## an O vacancy with added F near the interface of monoclinic HfO2(001) on amorphous SiO2, 0.7 Å into the monoclinic HfO2 from interface 1
HSE06 results
remark: one site in one model; not checked against measurements
passivation reaction energy (negative if exothermic) exchanging atoms with F2 molecules (Fermi level at mid-gap of monoclinic HfO2): -4.93 eV
passivation reaction energy (negative if exothermic) from HF, releasing 1/2 H2 (Fermi level at mid-gap of monoclinic HfO2): -2.02 eV